Computed values

[PET-OMAD-S (machine-learned potential)] tetragonal ordered Ga0.5Al0.5P0.25As0.75 (space group P-4m2, #115), +0.5% equibiaxial strain in (001): strain energy per atom = 0.354 meV/atom, ⟨σ∥⟩ (tension positive) = 0.509 GPa
[PET-OMat-S (machine-learned potential)] cubic MnGa4 (space group Im-3m, #229), +3.6% equibiaxial strain in (001): strain energy per atom = 20.83 meV/atom, ⟨σ∥⟩ (tension positive) = 4.995 GPa
[GGA-PBE] tetragonal ordered CuIn0.5Al0.5S2 (space group I-4, #82), -2% equibiaxial strain in (001): strain energy per atom = 4.264 meV/atom, ⟨σ∥⟩ (tension positive) = -1.648 GPa
[PET-MAD-S 1.6+D3(BJ) (machine-learned potential)] In6P4SbAs (space group C2), +5.4% shear strain between [100] and [010]: strain energy per atom = 8.858 meV/atom, τ_shear = 2.010 GPa
[GGA-PBE] InGa3O6 (space group Cm), +3.6% biaxial strain in the (100) plane: strain energy per atom = 12.36 meV/atom, ⟨σ∥⟩ (tension positive) = 3.714 GPa
[CHGNet 0.3.0 (machine-learned potential)] tetragonal barium yttrium tantalate (Ba2YTaO6) (space group P4/mmm, #123), under uniaxial strain of -2% in the [110] direction: strain energy per atom = 4.233 meV/atom, applied uniaxial stress (σ > 0 for tension) = -4.408 GPa
[PET-OMat-S (machine-learned potential)] InGaAlP3 (space group Cm), +1.5% biaxial strain in the (100) plane, other dimensions held: strain energy per atom = 5.411 meV/atom, ⟨σ∥⟩ (tension positive) = 2.481 GPa
[SevenNet-l3i5 (machine-learned potential)] trigonal NbMoN2 (space group P3m1, #156), shear strain of +2.25% between the [1-100] and [0001] directions: strain energy per atom = 1.656 meV/atom, τ_shear = 2.186 GPa
[PET-MAD-S 1.6 (machine-learned potential)] monoclinic ordered Ge0.25Si0.75 (space group P2/m, #10), +2.4% (001) biaxial strain, out-of-plane dimension fixed: strain energy per atom = 14.83 meV/atom, ⟨σ∥⟩ (tension positive) = 4.512 GPa
[GGA-PBEsol] antiferrodistortive strontium titanium trioxide, under uniaxial strain of -1% in the [001] direction: strain energy per atom = 1.075 meV/atom, applied uniaxial stress (σ > 0 for tension) = -2.881 GPa
[Tersoff (force field)] trigonal CSi2 (space group P-3m1, #164), under uniaxial strain of +0.75% in the [11-20] direction: strain energy per atom = 0.660 meV/atom, applied uniaxial stress (σ > 0 for tension) = 2.217 GPa
[SevenNet-l3i5+D3(BJ) (machine-learned potential)] tetragonal magnesium monoxide (MgO) (space group P4_2/mnm, #136), under uniaxial strain of +1% in the [001] direction: strain energy per atom = 0.412 meV/atom, applied uniaxial stress (σ > 0 for tension) = 1.058 GPa
[GFN1-xTB (tight binding)] Ga4N3As (space group P3m1), +3% uniaxial strain along [1-100]: strain energy per atom = 4.156 meV/atom, applied uniaxial stress (σ > 0 for tension) = 2.894 GPa
[GGA-PBEsol] trigonal Sn5Ge3Si4 (space group P3m1, #156), -4.5% axial strain along [1-100] at fixed cross-section (remark: doubtful): strain energy per atom = 18.43 meV/atom
[PET-OMat-S (machine-learned potential)] CaF2-type cobalt disilicide, +1% equibiaxial strain in (001): strain energy per atom = 2.007 meV/atom, ⟨σ∥⟩ (tension positive) = 2.331 GPa
[r2SCAN+D3(BJ)] tetragonal NaSr2LaTi4O12 (space group P-42m, #111), +1.6% equibiaxial strain in (001): strain energy per atom = 6.129 meV/atom, ⟨σ∥⟩ (tension positive) = 5.215 GPa